Compound  Space group  Case  Theory  Remark  Result
pentatitanium trisilicide  P63/mcm  Bi in solid solution, Δμi ≤ 0 and vacancy E_f ≥ 0 as the only bounds on the rich limits, no limits from other compounds  RPBE on r2SCAN geometries  the same calculation in r2SCAN missed its lab check  equilibrium activation energy of diffusion by Ti vacancies, from its most stable site (Ti-rich) 7.59 eV; equilibrium activation energy of diffusion by Ti vacancies, from its most stable site (Si-rich) 3.37 eV
Ti2N  P42/mnm  dissolved La, rich limits set by the pure elements or spontaneous vacancies, ignoring other compounds  optB86b-vdW on r2SCAN geometries  the same calculation in r2SCAN missed its lab check; this route is in doubt  equilibrium activation energy of diffusion by Ti vacancies, from its most stable site (Ti-rich) 5.49 eV; equilibrium activation energy of diffusion by Ti vacancies, from its most stable site (N-rich) 3.31 eV
RuTi  Pm-3m  dissolved Nb, rich limits set by the pure elements or spontaneous vacancies, ignoring other compounds  r2SCAN  this method missed its lab check  equilibrium activation energy of diffusion by Ti vacancies, from its most stable site (Ru-rich) 4.99 eV; equilibrium activation energy of diffusion by Ti vacancies, from its most stable site (Ti-rich) 7.48 eV
titanium(IV) carbide  Fm-3m  Be in solid solution, Δμi ≤ 0 and vacancy E_f ≥ 0 as the only bounds on the rich limits, no limits from other compounds  optB86b-vdW on r2SCAN geometries  the same calculation in r2SCAN missed its lab check; this route is in doubt  equilibrium activation energy of diffusion by Ti vacancies, from its most stable site (Ti-rich) 10.71 eV; equilibrium activation energy of diffusion by Ti vacancies, from its most stable site (C-rich) 8.59 eV